Simulation summary

compound  space group  case  method  remark  result
rhombohedral HfLaP2  #166  neutral V_La, relative to the pure elements, supercell of 28 atoms  r2SCAN  -  formation energy 4.0 eV
hexagonal Cu3Ge  #194  (10-10) face, t_film = 13.6 Å  HSE06  -  calculated band gap 0.0 eV
rhombohedral Ga5Zn3  #166  Ag_Zn, 1 in every 12 substituted  r2SCAN  doubtful  density of states within about 0.4 eV of the Fermi level 0.337 states/eV per atom
monoclinic As4Fe  #12  (0 0 1) face, t_film = 18.6 Å  rev-vdW-DF2  doubtful: it includes the strain energy of another functional's geometry  surface energy 1.3 J/m2